Calculated properties

Calculations on an additional O atom in a-Ti60Ni40 (in one cell, at the highest saddle of the easiest endless path, with nearby atoms Ti 1.90, Ni 1.97, Ti 1.99, Ti 2.07 Å away) with r2SCAN meta-GGA (remark: a learned potential made the glass) yield an imaginary local-mode frequency of O with the host fixed, lowest of three of 123 cm^-1, an intermediate of the three vibrational eigenfrequencies of the O atom in a static host of 400 cm^-1 and a highest of the three O vibrational frequencies with host atoms fixed of 562 cm^-1.